Calculated properties

* Nb4W3 (space group Cm): r²SCAN+SOC calculated energy band gap 0.00 eV